Calculated properties

1. CdS (space group R3m, No. 160), at 300 K: r2SCAN+rVV10 phonon frequency below which 50% of the heat is carried for a grain size of 100 nm 50 cm-1, phonon frequency below which 90% of the heat is carried for a grain size of 100 nm 112 cm-1
2. BeGeAs$_{2}$ (space group I$\bar{4}$2d, No. 122): r2SCAN dominant Raman mode frequency 200 cm-1, area percentage of the strongest Raman peak 28, scattering efficiency of the strongest Raman line 7300 ×10⁻⁹ per cm per sr, summed Raman efficiency ΣS_i (all peaks) 26000 ×10⁻⁹ per cm per sr, average electronic permittivity ε$_{el}$ 11.16
3. sillenite-type Bi$_{12}$VO$_{20}$, at 300 K: r2SCAN+U cubic force at classical thermal amplitudes (% of harmonic) 17, percent of heat-carrying phonon scattering due to four-phonon processes 15, coherence contribution to lattice thermal conductivity in percent 44
4. PtGeSeS2 (space group C2/m), at 300 K: r2SCAN+rVV10 median velocity of phonons carrying heat along the best-conducting direction 2.6 km s⁻¹, median relaxation time τ of the heat carriers in the direction of maximum thermal conductivity 30 ps